First-principles data

Task: estimate the r2SCAN meta-GGA result for chalcopyrite ZnSnN2 (space group I-42d).
Answer: mean atomic volume 13.5 A^3/atom

Q: What does r2SCAN+SOC give for trigonal ordered Ga0.5Al0.5P0.75As0.25 (space group P3m1, #156)?
A: The mean atomic volume is 21.0 A^3/atom.

Task: estimate the HSE06 hybrid DFT result for cubic Ca6HfO8 (space group Fm-3m, #225).
Answer: mean atomic volume 14.5 A^3/atom

Q: What does DFT (PBEsol) give for monoclinic CuAgAl2Br8 (space group C2, #5) (remark: doubtful: it relaxed to a cell whose proportions differ from the given one's by over 8%)?
A: The mean atomic volume is 30.5 A^3/atom.